At the DFT-r2SCAN level, a Zn atom (bonded to 4 O; 3.66 Å from the defect) at an O vacancy (charge 0; the missing O was bonded to 3 In and 1 Ga; nearest metals In at 1.5 Å, In at 2.1 Å, Ga at 2.5 Å, In at 2.8 Å and Ga at 3.5 Å) in amorphous InGaZnO4 (remark: not checked against measurements; a learned potential made the glass; with the core hole its sign may differ) shows an initial-state Zn 1s binding-energy shift (relative to its element's mean in the defect-free film) of 0.31 eV and an initial-state Zn 1s binding-energy shift (relative to the same atom without the defect) of 0.10 eV.

At the r2SCAN on r2SCAN+rVV10 geometries level, the adsorbed product of the step O-H* + HfCl4 → O-HfCl3* + HCl on (110)-oriented GaAs whose outermost Ga atoms each carry one OH and whose outermost As atoms each carry one H (coverage 0.74 × 10¹⁴ cm⁻²) (remark: the surface is metastable, as it has a lower form; the product may have lower forms) shows a shift of the vacuum level by the adsorbate (relative to the adsorbate-free surface) of 0.81 eV.

According to RPBE//rev-vdW-DF2, N adatom on Rh(111) precovered with 4.0 C atoms per nm² (surface cell area 1.01 nm²) (remark: the same calculation in rev-vdW-DF2 missed its lab check on clean surfaces) has a formation energy (against NH3(g) and H2(g)) of 1.20 eV and a change in adsorption energy from the clean surface (positive if weaker) of 0.43 eV.

At the B2GP-PLYP-D3(BJ)//ωB97X-D3(BJ) level, fragmentation of a free OsF molecule into atomic osmium and the F⁻ anion upon electron capture (remark: not checked against measurements; includes a large, rough spin-orbit shift) shows a thermochemical threshold energy at 0 K of 0.97 eV.

At the rev-vdW-DF2 level, 3L-WS₂ with AbA/CaC/AbA stacking order (bottom-up stacking notation, uppercase anions) (remark: not checked against measurements) shows a lattice constant (fixed at the lone layer's) of 3.170 Å, an interlayer binding energy (per interface) of 22.43 meV/Å², an electrostatic potential step (vacuum above minus below) of 0.0 mV and an out-of-plane 2D polarization (positive upward) of 0.000 pC/m.

At the DFT-r2SCAN level, an O atom (bonded to 3 In and 1 Ga; 3.79 Å from the defect) at an O vacancy (charge +2; the missing O was bonded to 3 In and 1 Zn; nearest metals Zn at 1.9 Å, In at 1.9 Å, In at 2.6 Å, In at 2.9 Å and In at 3.0 Å) in amorphous In-Ga-Zn oxide (In:Ga:Zn = 3:1:2) (remark: not checked against measurements; a learned potential made the glass; without the cell's charged background, about 0.2 eV higher per unit of positive charge; with the core hole its sign may differ) shows an initial-state O 1s binding-energy shift (relative to its element's mean in the defect-free film) of -0.27 eV and an initial-state O 1s binding-energy shift (relative to the same atom without the defect) of 0.01 eV.

According to harmonic transition-state theory on rev-vdW-DF2, isomerization of the cyclic adsorbate cyclo[CCCH₂CH₂CHCCH₂CH]* to ring-opened CCH₂CH₂CHCCH₂CHC* on Ir(211) (remark: this method missed its lab check on barriers) has a log10 of the forward rate constant in s⁻¹ (200 °C) of 3.9, a log10 of the forward rate constant in s⁻¹ (300 °C) of 5.6, a log10 of the forward rate constant in s⁻¹ (400 °C) of 6.7 and a log10 of the backward rate constant in s⁻¹ (300 °C) of 3.8.

According to DD-r2SCAN + one-dimensional multiphonon theory with HSE06 coupling, the Ir_{Ge} defect in diamond-cubic Ge in Fd3̄m, No. 227 (total magnetic moment 1 μB for q = 0 and 0 μB for q = -1) (remark: the spin is unsure; the carrier changes its orbital on the way; from an extrapolated curve; other routes probably dominate; such values missed their lab check badly, and real capture can be far faster) has a direct multiphonon capture cross-section at 300 K (hole capture at charge -1) of 1.9e-16 cm².

According to transition-state theory on rev-vdW-DF2//r2SCAN+rVV10, the reaction [C2H3O2]* + Hf(OtBu)4 → OtBu* + [C2H3O2]Hf(OtBu)3* (Hf(OtBu)4 = tetrakis(tert-butoxo)hafnium) at a full inhibitor layer of acetic acid (bound by AcOH → C2H3O2* + ½ H2; 7.4 per nm²), less one molecule per cell, on clean W(110) surface (in-plane cell area 1.48 nm², pressure of the gas 10 Pa) (remark: not checked against measurements; from a constrained structure, not a true saddle; the final products' energy is unknown; with estimated vibrations) has a log10 of the net rate per site in s⁻¹, ignoring competing reactions (150 °C) of -82.3, a log10 of the net rate per site in s⁻¹, ignoring competing reactions (250 °C) of -68.0 and a log10 of the net rate per site in s⁻¹, ignoring competing reactions (350 °C) of -58.2.

According to LAK on r2SCAN geometries, an O atom (bonded to 2 In and 1 Zn; 3.36 Å from the defect) at interstitial H (charge +1; as a hydroxyl; nearest metals Ga at 2.4 Å, Zn at 2.5 Å, Ga at 3.1 Å, In at 3.2 Å and Zn at 3.7 Å) in amorphous In-Ga-Zn oxide (In:Ga:Zn = 3:2:1) (remark: such values missed their lab check; a learned potential made the glass) has a quadrupole coupling C_Q of ¹⁷O of 2.34 MHz.

According to DFT-r2SCAN, the CsCl-type RuAl(110) / about 10 Å of melt-quenched TaN / CsCl-type RuAl(110) junction (lowest-energy of 3 small samples, layers listed bottom to top, close-packed rows parallel) (remark: this method missed its lab check; a learned potential made the glass; it has moments that may be an artifact) has a rigid work of separation (at the weakest rigid cut) of 4.20 J/m², a relaxed work of separation (at the weakest rigid cut) of 4.01 J/m², a rigid work of separation (between the lower RuAl and the TaN) of 5.02 J/m² and a rigid work of separation (between the TaN and the upper RuAl) of 4.66 J/m².

At the RPBE ΔSCF on r2SCAN+rVV10 geometries level, a surface Al atom (bonded to 6 Ni and 3 Al, and to Cl of the adsorbate; 0.1 Å above the adsorbate-free surface's top heavy atom; one of 4 alike) beside intact adsorbed SnCl4 on bare NiAl (110) substrate (coverage 1.08 × 10¹⁴ cm⁻²) (remark: its lab check passed, but had no case like this; partly dissociated, with a bond stretched by over 18%; its calibration, in a metal, may not carry over; at best metastable, as a reacted form is lower) shows a core-level Al 2p3/2 binding energy (from the Fermi level, calibrated to one measured line) of 72.80 eV.